Calculated properties

We ran r2SCAN meta-GGA on monoclinic Na2 S3 Sc2 Te1 (C2, monoclinic) (same cell size and shape as Na₂Al₂S₃Te) (remark: without LO-TO splitting) and found that its top optical phonon is 396 cm-1.
When tetragonal Ir1 Pt10 Rh1 (I4/mmm, tetragonal) (biaxially strained by +3% in the (001) plane) is calculated with DFT (PBEsol), the volume is 15.1 Å³/atom.
We ran r2SCAN meta-GGA on In4AlSb5 (I-4m2) and found that its hole mass (harmonic mean over directions) is 0.064 m_e.
We ran r2SCAN meta-GGA on tetragonal Ag1 Al2 Au1 (P4mm, tetragonal) and found that its density of states within about 0.4 eV of the Fermi level is 0.255 states/eV per atom and its highest zone-centre vibration of the computed cell is 315.7 cm⁻¹.
When trigonal S2 Se1 Te3 Zn6 (P3m1, trigonal) is calculated with M06-2X, the theoretical band gap is 3.83 eV.
When trigonal Ca2 Ga2 Se5 (P3̄m1, trigonal) (same cell size and shape as Ca₂Al₂Se₅) is calculated with M06-SX, the theoretical smallest direct gap is 1.206 eV.
We ran r2SCAN meta-GGA on GeHf2C3 (P3m1) and found that its hole mass (harmonic mean over directions) is 1.411 m_e.
We ran HSE06 hybrid DFT on trigonal Cd1 O3 Zn2 (P3m1, trigonal) and found that its theoretical band gap is 1.44 eV.
We ran DFT (PBEsol) on tetragonal Li2 Mg1 Si1 Te4 (I4̄2m, tetragonal) (uniaxially strained by -1% along [100]) and found that its volume is 29.5 Å³/atom.
When orthorhombic ordered WSi₀.₅Ge₀.₅ (Cmmm, orthorhombic) (same cell size and shape as Ti₂SiGe) is calculated with HSE12, the theoretical band gap is 0.00 eV.
When tetragonal Al1 Ga2 In3 P6 (P4̄m2, tetragonal) is calculated with TPSS, the theoretical smallest direct gap is 1.296 eV.
We ran optB88-vdW on triclinic Pd1 Pt1 S8 Sn2 (P1̄, triclinic) (biaxially strained by +2.4% in the (100) plane) and found that its theoretical band gap is 0.42 eV.